[rev-vdW-DF2] (hexafluoroacetylacetonato)(vinyltrimethylsilane)copper adsorbed on bare Cu(111), molecular adsorption, coverage 0.67 nm⁻² (remark: partly dissociated, with a bond stretched by over 18%): minimum Cu_ads–Cu_surf bond length = 2.48 Å
[rev-vdW-DF2] Cu(CH3CH(CH2)NC(CH3)NCH(CH3)CH3) adsorbed on Al-terminated θ-CuAl2(001): minimum Cu-Cu bond length between adsorbate and surface = 2.32 Å, minimum bond length from adsorbed-species copper to surface aluminum = 2.54 Å, minimum bond length from adsorbed-species carbon to surface aluminum = 2.03 Å, minimum bond length from adsorbed-species nitrogen to surface aluminum = 1.96 Å, max. C-C bond length (adsorbate) = 1.53 Å, longest carbon-nitrogen bond length in the adsorbate = 1.49 Å